Calculated properties

We ran optPBE-vdW on neutral Te on the Ge site in CoGeTe [Pbca] (supercell size: 24 atoms, reference: pure elements) (remark: doubtful: it includes the strain energy of another functional's geometry) and found that its formation energy is 1.19 eV. When a neutral Cu vacancy (12-fold site) in Cu5AlP [P4/mmm] (28-atom cell, from the pure elements) is calculated with DFT-PBEsol, the formation energy is 0.83 eV. We ran DFT (LDA) on a neutral vacant Zn site (site 2 of 2) in AgCuZn2 [I-4m2] (supercell size: 36 atoms, reference: pure elements) (remark: doubtful: it includes the strain energy of another functional's geometry) and found that its formation energy is 0.86 eV. We ran optB88-vdW on a neutral vacant Mn site (next to 4 Fe and 4 Mn) in Mn2FeAs [F-43m] (supercell size: 32 atoms, reference: pure elements) (remark: doubtful: it includes the strain energy of another functional's geometry) and found that its formation energy is -0.16 eV. When a neutral Ni-on-Co antisite (next to 9 Co and 3 Ni) in Co4PdNi3 [C2/m] (32-atom cell, from the pure elements) is calculated with DFT-r2SCAN, the formation energy is 0.00 eV. We ran mBEEF on a neutral Se vacancy in Sc4AuSeS2 [P2/m] (32-atom cell, from the pure elements) (remark: doubtful: it includes the strain energy of another functional's geometry) and found that its formation energy is 3.60 eV. We ran DFT-PBEsol on a neutral vacant Zn site in Mg2CdZnO4 [P4/mmm] (supercell size: 32 atoms, reference: pure elements) and found that its formation energy is 3.34 eV. When a neutral native Sr interstitial in ordered Ba0.5Sr0.5Mg2 [F-43m] (supercell size: 24 atoms, reference: pure elements) is calculated with DFT (LDA) (remark: doubtful: it includes the strain energy of another functional's geometry), the formation energy is 1.78 eV. We ran DFT-HSE06 on a neutral vacant Ti site in Ta3TiV2C6 [P3m1] (supercell size: 48 atoms, reference: pure elements) (remark: doubtful: it includes the strain energy of another functional's geometry) and found that its formation energy is 6.72 eV. When the neutral H interstitial in Zn2PBr [I-42d] (supercell size: 32 atoms, reference: pure elements) is calculated with DFT-HSE06 (remark: doubtful: it includes the strain energy of another functional's geometry), the formation energy is 2.00 eV. We ran DFT-r2SCAN on a neutral vacant Co site in ZrCoZn4 [Pmma] (supercell size: 24 atoms, reference: pure elements) and found that its formation energy is -0.05 eV. When a neutral vacant Ba site in BaPtZn4 [Pmma] (supercell size: 24 atoms, reference: pure elements) is calculated with DFT-PBEsol, the formation energy is 2.91 eV. We ran DFT-HSE06 on a neutral C vacancy in Nb4GeC2Sb [P-6m2] (32-atom cell, from the pure elements) (remark: doubtful: it includes the strain energy of another functional's geometry) and found that its formation energy is 2.14 eV. When a neutral H interstitial in Ag2SnSb [P21/m] (32-atom cell, from the pure elements) is calculated with DFT-r2SCAN, the formation energy is 0.72 eV. We ran LAK on neutral Ta on the Mo site in Ta2MoN3 [P-62m] (supercell size: 36 atoms, reference: pure elements) (remark: doubtful: it includes the strain energy of another functional's geometry) and found that its formation energy is -2.21 eV. We ran DFT-PBEsol on a neutral vacant As site (6-fold site) in TaAs2 [C2/m] (supercell size: 36 atoms, chemical potential limit: Ta-rich) and found that its formation energy is 2.13 eV. When the neutral H interstitial in YSc2Zn [P4mm] (supercell size: 32 atoms, reference: pure elements) is calculated with r²SCAN+SOC (remark: doubtful: it includes the strain energy of another functional's geometry), the formation energy is -1.20 eV. When a neutral vacant Pt site (8-fold site) in CaCu5-type SrPt5 (supercell size: 36 atoms, chemical potential limit: Sr-rich) is calculated with DFT (LDA) (remark: doubtful: it includes the strain energy of another functional's geometry), the formation energy is 1.96 eV. When neutral Al on the In site (site 1 of 2) in ordered In0.75Al0.25As [R-3m] (supercell size: 32 atoms, reference: pure elements) is calculated with PET-OMAD-S (machine-learned potential), the formation energy is -0.19 eV. When a neutral vacant Ge site in GeAl2O4 [Ama2] (supercell size: 42 atoms, reference: pure elements) is calculated with DFT-HSE06, the formation energy is 4.48 eV. When a neutral vacant Zr site in ZrTa3C4 [I4/mmm] (supercell size: 32 atoms, reference: pure elements) is calculated with r²SCAN+D3(BJ)-ATM+SOC (remark: doubtful: it includes the strain energy of another functional's geometry), the formation energy is 5.34 eV. When a neutral S vacancy (5-fold site) in BaCaZnS3 [Cmcm] (36-atom cell, from the pure elements) is calculated with r²SCAN+D3(BJ)-ATM, the formation energy is 3.80 eV. When a neutral vacant Pd site (site 1 of 3) in Ba2SrPd9 [C2/m] (supercell size: 36 atoms, reference: pure elements) is calculated with rev-vdW-DF2 (remark: doubtful: it includes the strain energy of another functional's geometry), the formation energy is 1.24 eV. We ran DFT-PBEsol on a neutral Sn vacancy in Y6GaSn2 [P-62m] (27-atom cell, from the pure elements) and found that its formation energy is 3.24 eV. When a neutral vacant Mo site (14-fold site) in ZrTa5Mo6 [C2/m] (supercell size: 24 atoms, reference: pure elements) is calculated with DFT-HSE06 (remark: doubtful: it includes the strain energy of another functional's geometry), the formation energy is 2.95 eV. When a neutral Pd-on-Si antisite (next to 4 Ni, 4 Pd and 1 Pt) in PtPdNi2Si2 [P4mm] (24-atom cell, from the pure elements) is calculated with DFT-PBEsol, the formation energy is 3.08 eV. When a neutral vacant N site (site 8 of 8) in In3Ga3Al2N8 [Pm] (supercell size: 32 atoms, reference: pure elements) is calculated with DFT-r2SCAN, the formation energy is 3.29 eV. When a neutral vacant Ag site (site 3 of 3) in Ag6Zn6Sn [C2/m] (supercell size: 26 atoms, reference: pure elements) is calculated with DFT-r2SCAN, the formation energy is 0.56 eV. When a neutral Pt-on-S antisite in Cs2Pt3S4 [Fmmm] (36-atom cell, from the pure elements) is calculated with DFT-PBEsol, the formation energy is 3.14 eV. When a neutral Fe vacancy (6-fold site) in Ce4Fe3B6 [R-3m] (52-atom cell, from the pure elements) is calculated with DFT-PBEsol, the formation energy is 3.01 eV. We ran DFT-PBEsol on the neutral N interstitial in TaMo [P4mm] (supercell size: 24 atoms, chemical potential limit: Ta-rich) and found that its formation energy is -1.89 eV. When a neutral vacant C site (site 3 of 7) in Ti2Nb3Ta2C7 [Cm] (supercell size: 42 atoms, reference: pure elements) is calculated with DFT-r2SCAN, the formation energy is 0.56 eV.